DFT results

According to DFT-PBEsol, rhombohedral Ga₃InP₃Sb (R3m, No. 160) (+1% (0001) biaxial strain) has an energy relative to the unstrained cell of 2.112 meV/atom and a mean in-plane stress, positive in tension of 1.421 GPa. According to DFT-r2SCAN, GaAl3PAs3 (Cm) (-1.5% biaxial strain in the (010) plane, other dimensions held) has an energy relative to the unstrained cell of 6.202 meV/atom and a mean in-plane stress, positive in tension of -3.071 GPa. According to PET-OMat-S (machine-learned potential), CaReF6 (R-3) (-1% biaxial strain in the (11-20) plane) has an energy relative to the unstrained cell of 0.653 meV/atom and a mean in-plane stress, positive in tension of -0.374 GPa. According to DFT-r2SCAN, monoclinic As₂Cd₂PSbSi₂ (C2, No. 5) (-1% axial strain in the [010] direction) has an energy relative to the unstrained cell of 0.495 meV/atom and a uniaxial stress, positive in tension of -0.641 GPa.